Calculated properties

a mean-field microkinetic model on r²SCAN+rVV10//rev-vdW-DF2 (worse than guessing on published processes) gives thermal ALD of Mo on Mo(110) from Mo(C6H6)(CO)3, then chd (doses: 10 Pa for 2 s then 100 Pa for 10 s, with 5 s purges, chd: 1,3-cyclohexadiene) (remark: this model missed its lab check; the model has no sink for the precursor's carbon, so any that stays limits growth; no growth of Mo, with solid MoC favoured; that may be false, as this functional puts deposition too far uphill; the lack of growth may be false, as a ligand can't leave in the model) a net growth per cycle (GPC) of Mo at 100 °C of 0.00 atoms/nm² and a net growth per cycle (GPC) of Mo at 200 °C of 0.00 atoms/nm².
PBEsol ΔSCF on r²SCAN+rVV10 geometries gives an N atom (in C5H9N2, which has no bond to the surface; bonded to 3 C; one of 2 alike) of reacted 1,3-dimethylimidazol-2-ylidene (turned into C5H9N2 (with H from the slab, with no bond to the surface)) on O-terminated TiN(111) (1 ML of O on the sites of the next N layer, with H on one third of the O atoms) (adsorbate coverage of 1.08 per nm²) (remark: not checked against measurements; an idealized termination; other products may be lower; the hole is probably overscreened in this small cell; a charge-transfer final state, so the main line may lie higher) a core-level N 1s binding-energy shift (relative to N bonded to 3 C in gaseous IMe, after adding the adsorbate-free surface's work function) of -0.43 eV.
rev-vdW-DF2 with HSE06 band edges gives Ti on Al's site in InAl7N8 in Cm (an ordered alloy, on the 4b site with 4 N neighbours at a mean 1.90 Å, with the pure elements as reservoirs) (remark: not checked against measurements) a formation energy with the Fermi level at midgap of 0.04 eV and a q minimizing the formation energy E_f(q) at E_F = E_g/2 above the VBM of 1 e.
r²SCAN predicts that the H(i)-Sn(Hf) associate in baddeleyite-type HfO2 (charge -1, C1 symmetry, local vibrational mode: the 3rd highest of 3) has a harmonic frequency of 972 cm⁻¹.
transition-state theory on rev-vdW-DF2//r²SCAN+rVV10 predicts that the reaction MoO2Cl2 → MoO2Cl* + Cl* at a full inhibitor layer of ethanol (bound by EtOH → C2H5O* + ½ H2; 4.7 per nm²) on clean Cu(111) (1.48 nm² periodic slab, gas held at 10 Pa) (remark: not checked against measurements; the product can fall back, so it assumes a further step that takes 1 s; with estimated vibrations) has a log10(r_net / s⁻¹) per site at 250 °C, competing reactions neglected of 1.6, a log10(r_net / s⁻¹) per site at 400 °C, competing reactions neglected of -1.5 and a log10(r_net / s⁻¹) per site at 550 °C, competing reactions neglected of -3.6.
HSE06 on r²SCAN geometries predicts that an O atom (neighbours Ga at 1.85 Å (which has 4 O), Ga at 1.87 Å (4 O), Zn at 2.00 Å (3 O), Zn at 2.43 Å (4 O); 3.48 Å from the defect) at an O vacancy (charge 0; the missing O was bonded to 2 Ga and 1 Zn; nearest metals Ga at 1.4 Å, Zn at 1.8 Å, Ga at 2.1 Å, Ga at 3.3 Å and Zn at 3.3 Å) in Ga-Zn-O in the amorphous phase (Ga:Zn at. ratio 1:1) (remark: such values missed their lab check; a learned potential made the glass; the sign means little, as η is near 1) has a ¹⁷O NMR quadrupolar coupling parameter C_Q of 3.53 MHz and an asymmetry η_Q of the quadrupole coupling tensor of 0.90.
HSE06-D3(BJ) on r²SCAN+rVV10 geometries gives an antiparallel bilayer of PtSe2 in AbC CbA stacking (under a vertical pressure of 1 GPa, sites lettered from the bottom, anions in capitals) (remark: not checked against measurements; sensitive to the layer spacing, which this method didn't relax) a relative energy (enthalpy) vs. AbC AcB stacking of 276.39 meV per unit cell.
LDA gives TiO2:Mg (rutile, 1 Mg_Ti + 1 V_O in 8 f.u.) (coherent (110) epitaxy on MoO2, most stable of the configurations tested, P1, ideal rutile setting with a ≤ b, single-domain state at 0 K, strain held fixed) (remark: the same calculation in r2SCAN+rVV10 missed its lab check; for one orientation of the dopants; the cell is polar, so this may be a frozen ferroelectric's response; undoped rutile TiO2 comes out much too soft) a smallest principal static dielectric constant ε_s,min of 38.9, a second-largest eigenvalue of the total (electronic + ionic) dielectric tensor of 39.5 and a max. principal static k-value of 60.2.
r²SCAN+rVV10 gives the reaction [C7H17NO2Si]H* + Ru(EtCp)2 → [C7H17NO2Si]Ru(EtCp)* + EtCpH (Ru(EtCp)2 = bis(ethylcyclopentadienyl)ruthenium) at a full inhibitor layer of (3-aminopropyl)triethoxysilane (bound by APTES + H* → SiC7H18NO2* + C2H6O; 1.4 per nm²), less one molecule per cell, on amorphous SiO2 with 4.1 OH per nm² (1.45 nm² cell) (remark: not checked against measurements; an unconfirmed saddle; one patch of a glass that a learned potential made; the slab has a lower form) an apparent barrier (transition state vs. separated reactants) of 1.79 eV and an activation energy E_a referenced to the adsorbed state of 3.00 eV.
r²SCAN predicts that an O atom (bonded to 2 In and 1 Zn at 1.95 to 2.11 Å) in a-InGaZnO4 (cooling rate 270 K/ps) (quenched structure 5, no defects) (remark: such values missed their lab check; a learned potential made the glass) has a ¹⁷O NMR quadrupolar coupling parameter C_Q of 4.83 MHz and an asymmetry η_Q of the quadrupole coupling tensor of 0.41.
PBEsol + Boltzmann transport with a constant mean free path predicts that Cu2GeLi in Fm-3m (r2SCAN-optimized geometry) (remark: the same calculation in r2SCAN missed its lab check) has an apparent carrier conc. n_Hall at 295 K (from magnitude of avg. R_H) of 4.01 ×10²² cm⁻³ and a Hall mobility per nm of mean free path at 295 K of 1.67 cm²/Vs.
r²SCAN+rVV10 predicts that ferroelectric t-BaTiO3(001) (P4mm) between (001)-oriented rhodium plates with no voltage across them (17 cation planes thick, ending in TiO2, fcc Rh strained to fit the film, abrupt single-domain model, planes counted from the interface that the polarization points away from) (remark: not checked against measurements) has an average cation charge from Bader analysis in cation layer 1 of 2.13 e, an average cation charge from Bader analysis in cation layer 2 of 1.57 e, an average cation charge from Bader analysis in cation layer 3 of 2.29 e, an average cation charge from Bader analysis in cation layer 4 of 1.56 e, an average cation charge from Bader analysis in cation layer 5 of 2.30 e and an average cation charge from Bader analysis in cation layer 6 of 1.56 e.
LAK on r²SCAN geometries predicts that an H atom (neighbours Ga at 1.73 Å (which has 3 O), Zn at 1.73 Å (4 O); nearest O at 2.61 and 2.62 Å) at an O vacancy holding one H (charge 0; as H on metal; the missing O was bonded to 2 Ga and 1 Zn; nearest metals Ga at 1.8 Å, Zn at 2.0 Å, Ga at 2.4 Å, Zn at 2.5 Å and Zn at 3.1 Å) in In-Ga-Zn oxide (amorphous, 1:3:6 metal atomic ratio) (remark: not checked against measurements; a learned potential made the glass; it may ionize in a larger cell; this form is never the stable one in HSE06) has a ¹H isotropic hyperfine coupling constant of 146 MHz, a ¹H hyperfine coupling tensor principal component (smallest in magnitude) of 141 MHz, a ¹H A-tensor principal value (middle by absolute value) of 142 MHz and a ¹H A-tensor principal value (largest by absolute value) of 155 MHz.
ωB97X-D3(BJ) gives the reactant complex of the gas-phase ligand exchange Pt(CH3)2(cod) + AlH3 → PtH(CH3)(cod) + AlH2(CH3) (singlet; cod: 1,5-cyclooctadiene) a Pt-C bond length (bond that breaks during the reaction) of 2.05 Å, a MBO(Pt–C) for the bond broken during the reaction of 0.97, an Al-H bond length (bond that breaks during the reaction) of 1.61 Å, a MBO(Al–H) for the bond broken during the reaction of 0.89, a distance between the Pt and H atoms that become bonded in the reaction of 3.19 Å and a Mayer bond index of the Pt-H bond that the reaction creates of 0.04.
PBEsol on HSE06 geometries gives Sb on Si's site next to interstitial C in diamond cubic Si in Fd-3m (charge +2, spin 1/2, about Cs symmetry, nucleus: Sb with 4 Si at 2.57 to 2.68 Å, part of the defect, 3.86 Å from the atom with the most spin) (remark: another electronic state than HSE06's; the isotropic part lacks core polarization; in a test radical the isotropic part was over 25% off the all-electron value) an isotropic part of the ¹²¹Sb hyperfine tensor of -10.7 MHz and an axial hyperfine parameter b of ¹²¹Sb (A∥ = A_iso + 2b) of -0.42 MHz.
r²SCAN predicts that an O atom (bonded to 2 In and 1 Ga; 2.72 Å from the defect) at an O vacancy holding one H (charge -1; as H on metal; the missing O was bonded to 2 Ga and 1 Zn; nearest metals In at 1.8 Å, Zn at 2.1 Å, Ga at 2.7 Å, In at 3.0 Å and Ga at 3.1 Å) in In-Ga-Zn oxide (amorphous, 1:1:2 metal atomic ratio) (remark: not checked against measurements; a learned potential made the glass; it may ionize in a larger cell; metals trap two of the electrons, and in HSE06 such forms are almost never as stable as charge +1; without the cell's charged background, about 0.2 eV higher per unit of positive charge; with the core hole its sign may differ) has an initial-state O 1s binding energy relative to the average for oxygen in the defect-free film of -0.54 eV and an initial-state chemical shift of the O 1s XPS binding energy from the same atom's defect-free value of -0.28 eV.
LDA on r²SCAN+rVV10 geometries predicts that a free-standing (110) film of 4 cation layers cut from rutile (P42/mnm) GeO2 (at -2% biaxial strain, bare) (remark: not checked against measurements) has a surface energy per unit area (mean of both faces, relative to the equally strained crystal) of 1.2 J m-2, an energy relative to the bulk rutile (P42/mnm) phase without strain of 365.7 meV per cation, an energy of the equally strained crystal that it was cut from relative to the bulk rutile (P42/mnm) phase without strain of 30.4 meV per cation and an absolute value of the vacuum-level discontinuity across the film of 0.00 eV.
PBEsol predicts that Na(i) in OZn (lowest-energy structure on the migration pathway) (remark: a rival form or path lies close; not checked against measurements) has a relaxation volume of the defect with charge +1, electron chemical potential at the VBM of 11.1 Å3 and a V_rel (q = +1, E_F = CBM) of 12.7 Å3.
rev-vdW-DF2 gives the CHCHO/Ru(10-15) adsorption system (remark: this method missed its lab check) a reaction energy to form it from the gases CH4, H2O and H2 of 1.50 eV.
ωB97X-D3(BJ) gives gaseous BH(OMe)2 (name: dimethoxyborane) a B partial atomic charge (Hirshfeld) of 0.24 e, a Hirshfeld charge q of the H atom bonded only to the central B of -0.06 e and a stockholder (Hirshfeld) charge per MeO ligand of -0.10 e.
BEEF-vdW on rescaled rev-vdW-DF2 geometries predicts that atomic P on the ferromagnetic Co(0001) surface (2.1 phosphorus atoms per square nanometre, energetically most favourable site) (remark: the same calculation in rev-vdW-DF2 missed its lab check on pure metals) has a reaction energy ΔE of PH3(g) → P(ads) + 3/2 H2(g) (ΔE < 0 exothermic) of -1.24 eV.
r²SCAN predicts that K(Ge) in GeSi3 in P-4m2 (alloy with ordered site occupancies) (remark: the spin is unsure) has a number of unpaired electrons in the 0 charge state of 1 and a K local moment for q = 0 (PAW sphere) of 0.02 μ_B.
transition-state theory on r²SCAN-D4//PBE0-D3(BJ) predicts that the gas-phase reaction Ti(nPr)(OMe)3 → TiH(OMe)3 + propene (remark: not checked against measurements) has a log10 of the HPL rate constant k∞ in s⁻¹ at 200 °C of -2.9, a log10 of the HPL rate constant k∞ in s⁻¹ at 300 °C of -0.1 and a log10 of the HPL rate constant k∞ in s⁻¹ at 400 °C of 1.8.
r²SCAN+rVV10 gives a free-standing α-Al2O3(01-12) thin film (corundum, R-3c, 8 cation layers) (top and bottom surfaces each with 1 additional O bonded as peroxide per 24 Å² in-plane cell, indices in the 4.8 × 4.8 × 13.0 Å basis) (remark: not checked against measurements) an average nearest-neighbour bond length in cation plane 1 counted inwards from the surface (mean of upper and lower faces) of 1.866 Å, an average nearest-neighbour bond length in cation plane 2 counted inwards from the surface (mean of upper and lower faces) of 1.898 Å, an average nearest-neighbour bond length in cation plane 3 counted inwards from the surface (mean of upper and lower faces) of 1.894 Å and an average nearest-neighbour bond length in cation plane 4 counted inwards from the surface (mean of upper and lower faces) of 1.899 Å.
rev-vdW-DF2 on r²SCAN+rVV10 geometries predicts that Ca (single atom) / free-standing pristine 1L 1H-WSe2 (remark: the same calculation in r2SCAN+rVV10 missed its lab check) has a −ΔE_ads at the most stable site, relative to the free atom of 0.65 eV and an E_TS (through-sheet penetration, free atom = 0) of 3.70 eV.
scalar-relativistic CCSD(T) gives an isolated pair of neutral Ne and Tc atoms (lowest electronic state found, relative to the separate atoms) (remark: not checked against measurements) an interaction energy at a separation of 0.7 Å of 268.8 eV, an interaction energy at a separation of 0.8 Å of 162.7 eV, an interaction energy at a separation of 0.9 Å of 104.5 eV, an interaction energy at a separation of 1 Å of 69.07 eV, an interaction energy at a separation of 1.1 Å of 46.07 eV and an interaction energy at a separation of 1.2 Å of 30.63 eV.
r²SCAN with HSE06 band edges + a polaron self-interaction correction predicts that F on O's site in B-Nb2O5 in C2/c (on the 8f site with 2 Nb neighbours at a mean 1.94 Å) (remark: such peaks were too low in GaN; this method missed its lab check on levels) has a PL peak position for radiative hole capture by the 0 charge state of 3.03 eV.
RPBE ΔSCF on r²SCAN+rVV10 geometries predicts that a surface Ir atom (bonded to 9 Ir, and to Si of the adsorbate; 0.1 Å above the adsorbate-free surface's top heavy atom; one of 2 alike) beside intact adsorbed SiF2 on clean Ir(111) (adsorbate coverage of 0.98 per nm²) (remark: its lab check passed, but had no case like this) has an Ir 4f7/2 binding energy (referenced to the Fermi level, calibrated to one measured line) of 60.39 eV and an Ir 4f7/2 core-level shift with respect to the substrate line of -0.42 eV.
r²SCAN gives the F(i)-F(C) associate in 4H-CSi (4H phase, q = 0, C lattice site with 4 C–Si distances of 1.89 Å) a C Bader charge averaged over 6 atoms located 3.2 Å from the center of the defect of -2.76 e and a net Bader charge of one silicon atom located 3.6 Å from the centre of the defect of 2.72 e.
ωB97M-V//ωB97X-D3(BJ) predicts that the reactant complex of the gas-phase oxidative addition Rh(MeCp) + NH3 → RhH(MeCp)(NH2) (on the triplet surface) (remark: not checked against measurements) has an enthalpy minus the summed enthalpies of the isolated reactants, all at 298 K of -100.1 kJ/mol.
r²SCAN-D4//ωB97X-D3(BJ) predicts that gaseous BiS (name: bismuth monosulfide) (remark: not checked against measurements) has an ionization energy without geometry relaxation of 7.84 eV, an adiabatic ionisation potential (AIP) of 7.89 eV, an EA (vertical) of 1.49 eV, an EA_adiab of 1.68 eV and an anion VDE of 1.65 eV.
rev-vdW-DF2 gives atomic Al adsorbed on Al/Ni-terminated NiAl(110) precovered with 12.8 Al per nm² (surface cell area 0.94 nm²) a shortest adsorbate-surface Al-Al bond length of 2.66 Å.